{"formula": "trigonal ordered Ba0.5Sr0.5AuP", "sg": "P-3m1", "xc": "HSE", "remark": "without LO-TO splitting", "top zone-centre optical mode [1/cm]": 200}
{"formula": "VAl", "sg": "P21/m", "xc": "DFT-LDA", "remark": "doubtful: it includes the strain energy of another functional's geometry", "enthalpy of formation [eV per atom]": -0.22}